| Compound | Symmetry | Functional | Remark | E_f [eV per atom] |
|---|---|---|---|---|
| HfWN₂ | No. 156 | DFT (PBEsol) | - | -0.72 |
| C₅Si₃ | No. 156 | DFT (PBEsol) | - | 0.44 |
| YGaN₂ | No. 156 | PET-OMAD-S (machine-learned potential) | - | -0.95 |
| ZrMoN₂ | No. 164 | DFT (PBE) | - | -0.84 |
| TiWS₃Se | No. 156 | MACE-MPA-0 (machine-learned potential) | doubtful: it includes the strain energy of another functional's geometry | -0.85 |
| TiNbCo4 | F-43m | DFT (PBEsol) | - | -0.27 |
| Nb₃W₃Co₆Ag | No. 8 | DFT (PBEsol) | - | 0.01 |
| CeYCo4Si4 | C2/m | PET-OMat-S (machine-learned potential) | - | -0.80 |
| Sr₂MnV₂O₉ | No. 4 | PBE+U | - | -2.54 |
| Hf₃Ge₃N₈ | No. 146 | rev-vdW-DF2 | doubtful: it includes the strain energy of another functional's geometry | -0.81 |
| ordered CdS₀.₅Se₀.₅ | No. 129 | rVV10 | - | -0.56 |
| CdZnSnO4 | Pmma | MACE-MPA-0 (machine-learned potential) | - | -1.56 |